[rSCAN] Al₃GaO₆ (R3̄, no. 148), R3̄ atomic arrangement with 29% mixed pairs (remark: doubtful: it includes the strain energy of another functional's geometry): ΔE relative to the R3 configuration = 1.294 meV/atom
[TPSS] ScIn₃O₆ (R32, no. 155), R32 atomic arrangement with 38% mixed pairs (remark: doubtful: it includes the strain energy of another functional's geometry): ΔE relative to the R3 configuration = -0.616 meV/atom
[DFT-LDA] InGa₃O₆ (R3̄, no. 148), R3̄ atomic arrangement with 50% mixed pairs (remark: doubtful: it includes the strain energy of another functional's geometry): ΔE relative to the R3 configuration = 9.874 meV/atom
[MACE-MPA-0 (machine-learned potential)] Ga₃AlO₆ (R32, no. 155), R32 atomic arrangement with 38% mixed pairs: ΔE relative to the R3 configuration = 1.547 meV/atom